First-principles data

According to r2SCAN with spin–orbit coupling, free holes in orthorhombic silver metagermanate (space group P212121) (remark: The undoped crystal's own electrons and holes change the coefficient by 10 μV/K or more up to 10¹⁹ per cm³ at 600 K and up to 10²⁰ at 900 K, and the second set's often at heavier doping and lower temperature too. Those values, of which some even have their sign reversed, hang on the gap, and on giving electrons and holes the same relaxation time. r2SCAN usually makes a gap too narrow. HSE06 gives these bands a gap of 1.29 eV) has a Seebeck coefficient at 900 K and a carrier concentration of 1e+18 cm⁻³ of -241 μV/K, a Seebeck coefficient at 900 K and a carrier concentration of 1e+19 cm⁻³ of -213 μV/K, a Seebeck coefficient at 900 K and a carrier concentration of 1e+20 cm⁻³ of 202 μV/K and a Seebeck coefficient at 900 K and a carrier concentration of 1e+21 cm⁻³ of 185 μV/K.